First-principles data

r2SCAN+U+rVV10 predicts that SnCrBeF6 in #1 has an other spins edge below the valence band top of 1.95 eV and an other spins edge above the conduction band bottom of 0.39 eV.

DFT-r2SCAN gives RuCs3F6 in #12 an other spins edge below the valence band top of 0.43 eV and an other spins edge above the conduction band bottom of 1.53 eV.

r2SCAN+U gives Pu3Ba4NaO12 in #12 an other spins edge below the valence band top of 0.25 eV and an other spins edge above the conduction band bottom of 0.07 eV.

r2SCAN+U+rVV10 predicts that VNa6Br8 in #225 has an other spins edge below the valence band top of 1.63 eV and an other spins edge above the conduction band bottom of 0.47 eV.